Calculated properties

## In3Ga3NAs5 (Pmm2, no. 25)
HISS+SOC results
average volume per atom: 22.7 A^3/atom

## SrBiBS4 (C2/m, no. 12), (100)-plane biaxial strain: +1.2%
DFT (r2SCAN) results
maximum distance from B to its first-shell neighbors: 1.807 Å
strain along the (100) plane normal: -0.780 %

## Ta3Pd (Pm-3n)
hybrid DFT (HSE06) results
K_0: 222 GPa

## CdPb3S3Se (R3m, no. 160)
PET-MAD-S 1.6 (machine-learned potential) results
K_0: 58 GPa